{"compound": "rhombohedral ScAl(BO3)2", "space_group": "R-3, #148", "system": "600 K", "method": "r2SCAN meta-GGA", "frequency below which heat is carried (50%) [cm-1]": 142, "frequency below which heat is carried (90%) [cm-1]": 349}
{"compound": "β-AgVO3", "space_group": "Cm, #8", "system": "300 K", "method": "r2SCAN meta-GGA", "frequency below which heat is carried (50%) [cm-1]": 166, "frequency below which heat is carried (90%) [cm-1]": 627}
{"compound": "rhombohedral Co10Ge3O16", "space_group": "R-3m, #166", "system": "600 K", "method": "r2SCAN+U", "frequency below which heat is carried (50%) [cm-1]": 83, "frequency below which heat is carried (90%) [cm-1]": 166}
{"compound": "matlockite-type BaHBr", "system": "600 K", "method": "r2SCAN+rVV10", "frequency below which heat is carried (50%) [cm-1]": 54, "frequency below which heat is carried (90%) [cm-1]": 98}
{"compound": "monoclinic Sr2PdSn2O8", "space_group": "C2/m, #12", "system": "600 K", "method": "r2SCAN meta-GGA", "frequency below which heat is carried (50%) [cm-1]": 57, "frequency below which heat is carried (90%) [cm-1]": 149}
{"compound": "MgSiAsP", "space_group": "I212121", "system": "at 300 K", "method": "r2SCAN meta-GGA", "frequency below which heat is carried (50%) [cm-1]": 53, "frequency below which heat is carried (90%) [cm-1]": 136}
{"compound": "D022 VPd3", "space_group": "I4/mmm", "system": "at 600 K", "method": "r2SCAN meta-GGA", "frequency below which heat is carried (50%) [cm-1]": 85, "frequency below which heat is carried (90%) [cm-1]": 164}
{"compound": "trigonal ErCrTeO6", "space_group": "P-31c, #163", "system": "600 K", "method": "r2SCAN+U", "frequency below which heat is carried (50%) [cm-1]": 70, "frequency below which heat is carried (90%) [cm-1]": 251}
{"compound": "B20 NiSi", "system": "600 K", "method": "r2SCAN meta-GGA", "frequency below which heat is carried (50%) [cm-1]": 86, "frequency below which heat is carried (90%) [cm-1]": 170}
{"compound": "trigonal SrZrWO6", "space_group": "P-31c, #163", "system": "300 K", "method": "r2SCAN meta-GGA", "frequency below which heat is carried (50%) [cm-1]": 52, "frequency below which heat is carried (90%) [cm-1]": 159}
{"compound": "tetragonal Na2CaP4O12", "space_group": "P4/nbm, #125", "system": "600 K", "method": "r2SCAN meta-GGA", "frequency below which heat is carried (50%) [cm-1]": 84, "frequency below which heat is carried (90%) [cm-1]": 539}
{"compound": "monoclinic Gd11Y5O24", "space_group": "C2, #5", "system": "300 K", "method": "r2SCAN meta-GGA", "frequency below which heat is carried (50%) [cm-1]": 49, "frequency below which heat is carried (90%) [cm-1]": 97}
{"compound": "monoclinic GaTeS3", "space_group": "P2_1/c, #14", "system": "300 K", "method": "r2SCAN+rVV10", "frequency below which heat is carried (50%) [cm-1]": 33, "frequency below which heat is carried (90%) [cm-1]": 152}
{"compound": "CdBe2Se3", "space_group": "Fdd2", "system": "at 300 K", "method": "r2SCAN meta-GGA", "frequency below which heat is carried (50%) [cm-1]": 33, "frequency below which heat is carried (90%) [cm-1]": 108}
{"compound": "monoclinic SrGa2O4", "space_group": "P2_1/c, #14", "system": "300 K", "method": "r2SCAN meta-GGA", "frequency below which heat is carried (50%) [cm-1]": 37, "frequency below which heat is carried (90%) [cm-1]": 176}
{"compound": "monoclinic Sr2CdUO6", "space_group": "P2_1/c, #14", "system": "300 K", "method": "r2SCAN meta-GGA", "frequency below which heat is carried (50%) [cm-1]": 50, "frequency below which heat is carried (90%) [cm-1]": 416}
{"compound": "hexagonal Cu6WSiS8", "space_group": "P6_3mc, #186", "system": "600 K", "method": "r2SCAN meta-GGA", "frequency below which heat is carried (50%) [cm-1]": 34, "frequency below which heat is carried (90%) [cm-1]": 52}
{"compound": "rhombohedral Bi2NiPtO6", "space_group": "R3, #146", "system": "600 K", "method": "r2SCAN+U", "frequency below which heat is carried (50%) [cm-1]": 40, "frequency below which heat is carried (90%) [cm-1]": 86}
{"compound": "monoclinic SrB2S4", "space_group": "P2_1/c, #14", "system": "300 K", "method": "r2SCAN meta-GGA", "frequency below which heat is carried (50%) [cm-1]": 46, "frequency below which heat is carried (90%) [cm-1]": 300}
{"compound": "triclinic Cu2Mg7O9", "space_group": "P-1, #2", "system": "600 K", "method": "r2SCAN meta-GGA", "frequency below which heat is carried (50%) [cm-1]": 104, "frequency below which heat is carried (90%) [cm-1]": 363}
{"compound": "cristobalite-like GeSe2", "space_group": "I-42d, #122", "system": "600 K", "method": "r2SCAN+rVV10", "frequency below which heat is carried (50%) [cm-1]": 39, "frequency below which heat is carried (90%) [cm-1]": 102}
{"compound": "tetragonal Cd3ZnTe4", "space_group": "I-42m, #121", "system": "300 K", "method": "r2SCAN+rVV10", "frequency below which heat is carried (50%) [cm-1]": 24, "frequency below which heat is carried (90%) [cm-1]": 62}
{"compound": "monoclinic InTeBr", "space_group": "P2_1/c, #14", "system": "300 K", "method": "r2SCAN+rVV10", "frequency below which heat is carried (50%) [cm-1]": 22, "frequency below which heat is carried (90%) [cm-1]": 62}
{"compound": "wolframite-type NiMoO4", "system": "600 K", "method": "r2SCAN+U", "frequency below which heat is carried (50%) [cm-1]": 89, "frequency below which heat is carried (90%) [cm-1]": 263}